Computed values

optB88-vdW//rev-vdW-DF2 run on the reaction 2 Ni(EtCp)2(g) + 3 AlI3(g) + 5/2 H2(g) → Ni2Al3(s) + 4 cyclo[C(CHCH3)CHCHCHCH](g) + 9 HI(g) (remark: this method missed its lab check, putting depositions too far uphill) finished: reaction energy (electronic) = 8.38 eV, Gibbs reaction energy at 200 °C, all gases at 1 bar each = 3.86 eV, Gibbs reaction energy at 300 °C, all gases at 1 bar each = 3.09 eV, Gibbs reaction energy at 400 °C, all gases at 1 bar each = 2.31 eV
optB88-vdW//rev-vdW-DF2 run on reaction 1/2 [Cu(iPr-amd)]2(g) + 1/4 [Al(CH3)3]2(g) → Cu(s) + 1/2 Al(iPr-amd)(CH3)2(g) + 1/2 CH3CH(CH3)NC(CH3)NC(CH3)CH3(g) + 1/2 CH4(g), iPr-amd: N,N'-diisopropylacetamidinate (remark: this method missed its lab check, putting depositions too far uphill) finished: reaction energy (electronic) = -0.84 eV, Gibbs reaction energy at 200 °C, all gases at 1 bar each = -1.53 eV, Gibbs reaction energy at 300 °C, all gases at 1 bar each = -1.66 eV, Gibbs reaction energy at 400 °C, all gases at 1 bar each = -1.80 eV
RPBE//rev-vdW-DF2 run on overall reaction W(C₆H₆)₂(g) + 12 HCOOH(g) → W(s) + 24 CO(g) + 18 H₂(g) (remark: this method missed its lab check, putting depositions too far uphill) finished: reaction energy (electronic) = 22.73 eV, Gibbs reaction energy at 200 °C, all gases at 1 bar each = -1.49 eV, Gibbs reaction energy at 300 °C, all gases at 1 bar each = -5.55 eV, Gibbs reaction energy at 400 °C, all gases at 1 bar each = -9.64 eV
optB88-vdW//rev-vdW-DF2 run on reaction Ir(hfac)(CO)2(g) + 3 O3(g) + 9/2 H2(g) → Ir(s) + CF3CHO(g) + CO2(g) + 3 CO(g) + 3 O2(g) + CH4(g) + H2O(g) + 3 HF(g), hfac: hexafluoroacetylacetonate (remark: this method missed its lab check, putting depositions too far uphill) finished: reaction energy (electronic) = -10.41 eV, Gibbs reaction energy at 200 °C, all gases at 1 bar each = -13.78 eV, Gibbs reaction energy at 300 °C, all gases at 1 bar each = -14.57 eV, Gibbs reaction energy at 400 °C, all gases at 1 bar each = -15.34 eV
RPBE//rev-vdW-DF2 run on overall deposition reaction Co(CH₂CHCH₂)(CO)₃(g) + 6 H₂O(g) → Co(s) + 3 CO₂(g) + 3 CO(g) + 17/2 H₂(g) (remark: this method missed its lab check, putting depositions too far uphill) finished: reaction energy (electronic) = 4.59 eV, Gibbs reaction energy at 200 °C, all gases at 1 bar each = -1.21 eV, Gibbs reaction energy at 300 °C, all gases at 1 bar each = -2.08 eV, Gibbs reaction energy at 400 °C, all gases at 1 bar each = -2.96 eV
rev-vdW-DF2 run on reaction Ru(hfac)2(CO)2(g) + 4 N2H4(g) → Ru(s) + 6 HCN(g) + 6 CO(g) + N2(g) + 12 HF(g), hfac: hexafluoroacetylacetonate (remark: this method missed its lab check, putting depositions too far uphill) finished: reaction energy (electronic) = 6.79 eV, Gibbs reaction energy at 200 °C, all gases at 1 bar each = -9.87 eV, Gibbs reaction energy at 300 °C, all gases at 1 bar each = -12.98 eV, Gibbs reaction energy at 400 °C, all gases at 1 bar each = -16.08 eV
r²SCAN+rVV10//rev-vdW-DF2 run on 1:6 reaction of gaseous MoBr₄ and SiH₂I₂ yielding one formula unit of solid MoSi₂ plus SiBr₄(g), 3 SiI₄(g) and 6 H₂(g) (remark: this method missed its lab check, putting depositions too far uphill) finished: reaction energy (electronic) = -3.59 eV, Gibbs reaction energy at 200 °C, all gases at 1 bar each = -4.42 eV, Gibbs reaction energy at 300 °C, all gases at 1 bar each = -4.56 eV, Gibbs reaction energy at 400 °C, all gases at 1 bar each = -4.70 eV
RPBE//rev-vdW-DF2 run on reaction Ni(tmeda)Cl2(g) + 1/2 Si2H6(g) → Ni(s) + tmeda(g) + SiCl2(g) + 3/2 H2(g), tmeda: tetramethylethylenediamine (remark: this method missed its lab check, putting depositions too far uphill) finished: reaction energy (electronic) = 0.18 eV, Gibbs reaction energy at 200 °C, all gases at 1 bar each = -1.47 eV, Gibbs reaction energy at 300 °C, all gases at 1 bar each = -1.77 eV, Gibbs reaction energy at 400 °C, all gases at 1 bar each = -2.07 eV
optB88-vdW//rev-vdW-DF2 run on the reaction Mo(C6H6)2(g) + 10 O3(g) → Mo(s) + 12 CO2(g) + 6 H2O(g) (remark: this method missed its lab check, putting depositions too far uphill) finished: reaction energy (electronic) = -76.86 eV, Gibbs reaction energy at 200 °C, all gases at 1 bar each = -81.13 eV, Gibbs reaction energy at 300 °C, all gases at 1 bar each = -82.13 eV, Gibbs reaction energy at 400 °C, all gases at 1 bar each = -83.11 eV
r²SCAN+rVV10//rev-vdW-DF2 run on deposition reaction Ti(C₆H₆)₂ + 18 H₂ → Ti + 12 CH₄ (solid Ti, all other species gaseous) (remark: this method missed its lab check, putting depositions too far uphill) finished: reaction energy (electronic) = -14.31 eV, Gibbs reaction energy at 200 °C, all gases at 1 bar each = -8.29 eV, Gibbs reaction energy at 300 °C, all gases at 1 bar each = -7.62 eV, Gibbs reaction energy at 400 °C, all gases at 1 bar each = -6.88 eV
r²SCAN+rVV10//rev-vdW-DF2 run on reaction 2 MoOCl4(g) + 9/4 (CH3)3CNH2(g) → Mo2N(s) + CH3C(CH2)CH3(g) + 5/4 CH3C(CH2)NH2(g) + 3/4 CO2(g) + 1/2 CO(g) + 8 HCl(g) (remark: this method missed its lab check, putting depositions too far uphill) finished: reaction energy (electronic) = 6.20 eV, Gibbs reaction energy at 200 °C, all gases at 1 bar each = 0.36 eV, Gibbs reaction energy at 300 °C, all gases at 1 bar each = -0.66 eV, Gibbs reaction energy at 400 °C, all gases at 1 bar each = -1.68 eV
r²SCAN+rVV10//rev-vdW-DF2 run on the reaction 5 TiF4(g) + 112/9 SiCl4(g) + 16 H2(g) → Ti5Si3(s) + 80/9 SiCl2F2(g) + 5/9 SiF4(g) + 32 HCl(g) (remark: this method missed its lab check, putting depositions too far uphill) finished: reaction energy (electronic) = 21.54 eV, Gibbs reaction energy at 200 °C, all gases at 1 bar each = 15.29 eV, Gibbs reaction energy at 300 °C, all gases at 1 bar each = 13.95 eV, Gibbs reaction energy at 400 °C, all gases at 1 bar each = 12.61 eV